[PBEsol] BaMoF6, (11-20) film, about 11 Å thick (on the ordered crystal's own axes), with Cl for the outermost F: average nearest-neighbor distance ⟨dNN⟩ = 2.109 Å, distance between the outermost atomic planes = 11.46 Å, distance from a substituent to the closest unsubstituted atom of the slab = 2.321 Å
[HSE06] hafnium vanadium phosphide (HfV2P) (Cmcm), (100) surface plane, film thickness 6.7 Å: work function φ = 3.40 eV
[MS1] GaIn2Te2Se (I4mm), neutral Se on the Ga site (Se_Ga), 30-atom supercell, referenced to the pure elements (remark: doubtful: it includes the strain energy of another functional's geometry): formation energy = 0.61 eV
[r2SCAN] BaPt2Al2 intermetallic (P4/nmm), neutral Al on the Pt site (Al_Pt) (5-fold site), 30-atom host supercell: DOS within ~0.4 eV of EF = 0.522 states/eV per atom
[r2SCAN] YCu4Ga8 intermetallic (C2/m), neutral Ga vacancy (V_Ga) (site 3 of 4), 26-atom host supercell: DOS within ~0.4 eV of EF = 0.279 states/eV per atom
[HSE12s] Co3PtPd2 intermetallic (C2/m), (100) surface plane, film thickness 21.9 Å: work function φ = 4.30 eV
[r2SCAN] NaTaN2 (I-42d): theoretical VBM–CBM gap = 2.94 eV
[PBEsol] barium indium chromium fluoride (BaInCrF6) (P3m1), Cd at the In position (Cd_In), substituted fraction x = 1/6: net magnetic moment of the simulation cell (spin only) = 19 μ_B, largest atomic spin magnetic moment = 2.494 μ_B
[SevenNet-l3i5 (machine-learned potential)] Nb6CP2 (C2/m): shear modulus (VRH average) = 56.58 GPa, E_VRH = 152.5 GPa, Poisson's ratio (Hill) = 0.347, polycrystalline longitudinal elastic wave velocity vl = 5.683 km s⁻¹, transverse sound velocity vt of the polycrystalline aggregate = 2.748 km s⁻¹, elastic-constant Debye temperature TD = 368.4 K
[PBEsol] SrCaAu2Ga2 intermetallic (P-3m1), (11-20) surface plane, film thickness 9.1 Å: DOS within ~0.2 eV of EF = 0.556 states/eV per atom
[r2SCAN] calcium lanthanum iron oxide (CaLaFe2O6) (R32), neutral Fe vacancy (V_Fe), 40-atom host supercell: mean outward NN displacement Δr around the defect = 0.171 Å, largest displacement magnitude among host-lattice atoms = 0.345 Å
[rev-vdW-DF2] PdGeS2Se (C2/m): ΔEf = -0.38 eV atom⁻¹